Formula & Space group & Functional & Average volume per atom [A^3/atom] \\
\hline
CoPd7Si4 & P-62m & r2SCAN & 13.9 \\
monoclinic Si2TiW3 & C2/c & r2SCAN & 14.5 \\